Calculated properties

Crystal	Symmetry	Case	Method	Remark	Result
Cu2ZnGeS3Te	Cm, #8	-	SCAN	doubtful: it includes the strain energy of another functional's geometry	formation energy -0.43 eV per atom
PtRh2Cd	Cmmm, #65	same cell size and shape as PtRh2Zn	DFT (LDA)	-	density of states within about 0.2 eV of the Fermi level 0.936 states/eV per atom; mean Fermi velocity 4.216 10⁵ m/s
ordered Mg0.8Zn0.2S	I-4m2, #119	-	DFT (PBEsol)	without LO-TO splitting	highest zone-center phonon 415 cm⁻¹
ordered Cd0.2Hg0.4Zn0.4Se	R3m, #160	same cell size and shape as CdHg2Zn2S5	PET-OMAD-S (machine-learned potential)	without LO-TO splitting	highest zone-center phonon 273 cm⁻¹